First-principles data

The band of the bend of CH bonded to two C and Rh (mixed with the C-C stretch of CH bonded to two C and Rh; the 4th highest in wavenumber of 6 such; 2 modes per cell) at the reacting site before the step C5H5* + H* → CpH (earlier: CpH dissociates at a bond to H) on clean Rh(111) surface (1.0 nm² cell) was studied in r2SCAN+rVV10 (remark: such values missed their lab check in r2SCAN+rVV10), where its harmonic wave number of the lowest-energy mode in the band equals 938 cm^-1 and its ω$_{harm}$ (highest mode of the band) equals 962 cm^-1.
Within RPBE//rev-vdW-DF2, Mo5Si3 deposition via 5 Mo(CO)6(g) + 3 SiH3CH3(g) → Mo5Si3(s) + 30 CO(g) + 3 H2(g) + 3 CH4(g) (remark: this method missed its lab check, putting depositions too far uphill) is found to have an electronic energy of reaction of 18.68 eV, a Gibbs free energy of reaction at 200 °C and 1 bar partial pressure of each gas of -1.36 eV, a Gibbs free energy of reaction at 300 °C and 1 bar partial pressure of each gas of -5.19 eV and a Gibbs free energy of reaction at 400 °C and 1 bar partial pressure of each gas of -8.98 eV.
Within r2SCAN+rVV10 on rev-vdW-DF2 geometries, an ordered monolayer of the phosphonic acid C11H26NO3P (R-PO(OH)2 → RPO3H* + ½ H2, R = 11-aminoundecyl) on bare Mo(110) surface (4.09 molecules per nm², 2 per cell) (remark: this kind of calculation missed its lab check; such changes were mostly too negative) is found to have a work-function modification Δϕ due to the coating of -3.02 eV.
Within RPBE ΔSCF on r2SCAN+rVV10 geometries, a C atom (in C11H10Co2O5; bonded to H, C and Co, and to Pt of the surface) of the adsorbed product of the step CCTBA → CO* + C11H10Co2O5* (CCTBA dissociates at its Co-C bond) on clean Pt(111) surface (coverage 0.94 per nm²) (remark: its lab check passed, but had no case like this; the program warned about the relaxation's electronic state; the product may have lower forms) is found to have a C 1s BE (vs. E$_F$, one-point calibration to experiment) of 283.54 eV.